With DFT-r2SCAN, we obtain for an Ag₂PdF₆(110) slab [P4₂/mnm, No. 136] (terminated by F over 2 F) a surface energy σ of 0.31 J/m^2. With DFT-r2SCAN, we obtain for a PrRe₄Si₂(010) slab [Cmmm, No. 65] (terminated by a half-occupied layer of Pr over Si) a surface energy σ of 1.83 J/m^2.